Calculations on LaHfF7 [P21] with r2SCAN (remark: signs depend on the cell's orientation) yield an electrons' part of the Pockels coefficient (r22) of 0.14 pm/V, an electrons' part of the Pockels coefficient (r32) of -0.02 pm/V, an electrons' part of the Pockels coefficient (r52) of -0.04 pm/V, an electrons' part of the Pockels coefficient (r43) of -0.02 pm/V, an electrons' part of the Pockels coefficient (r61) of -0.05 pm/V and an electrons' part of the Pockels coefficient (r12) of -0.05 pm/V.
With r2SCAN, we obtain for Sr6Ta2O11 [P1] (remark: signs depend on the cell's orientation) an electrons' part of the Pockels coefficient (r22) of -0.18 pm/V, an electrons' part of the Pockels coefficient (r21) of -0.07 pm/V, an electrons' part of the Pockels coefficient (r62) of -0.07 pm/V, an electrons' part of the Pockels coefficient (r61) of -0.06 pm/V, an electrons' part of the Pockels coefficient (r32) of 0.16 pm/V and an electrons' part of the Pockels coefficient (r23) of 0.04 pm/V.
With r2SCAN and r2SCAN+rVV10, we obtain for K2Se3 (potassium triselenide) [Cmc21] (remark: signs depend on the cell's orientation) an electrons' part of the Pockels coefficient (r33) of 27.9 pm/V, an electrons' part of the Pockels coefficient (r51) of 23.7 pm/V, an electrons' part of the Pockels coefficient (r13) of 18.0 pm/V, an electrons' part of the Pockels coefficient (r23) of 2.29 pm/V and an electrons' part of the Pockels coefficient (r42) of 1.36 pm/V.
Calculations on Ba4 Sn1 Te5 [I4] with r2SCAN and r2SCAN+rVV10 (remark: signs depend on the cell's orientation) yield an electrons' part of the Pockels coefficient (r33) of -3.99 pm/V, an electrons' part of the Pockels coefficient (r51) of -0.84 pm/V, an electrons' part of the Pockels coefficient (r13) of -0.80 pm/V and an electrons' part of the Pockels coefficient (r41) of 0.00 pm/V.